Au2Ba3P4Zn2 in P-3m1 was studied in r²SCAN+rVV10, where its D(E) averaged from about 0.4 eV below to about 0.4 eV above EF equals 0.148 states/eV per atom.

CSiGe2 in Pmn21 was studied in r²SCAN, where its ΔHf equals 0.32 eV per atom.